Calculated properties

r²SCAN+rVV10 predicts that monoclinic (P21/c) Hf0.5Zr0.5O2 with Cd on 3.12% of the cation sites and compensating vacancies on 1.56% of the O sites (stress-free, one quasi-random Zr16Hf15CdO63 cell) has a monoclinic angle of 99.3 deg and a cell volume per cation of 34.80 Å3. transition-state theory on PBE0-D3(BJ)//ωB97M-V gives the gas-phase reaction SiH2I2 → SiHI + HI (remark: not checked against measurements; the saddle lies below the separated products) a decadic logarithm of k∞ in s⁻¹ at a temperature of 200 °C of -11.3, a decadic logarithm of k∞ in s⁻¹ at a temperature of 300 °C of -6.6 and a decadic logarithm of k∞ in s⁻¹ at a temperature of 400 °C of -3.5.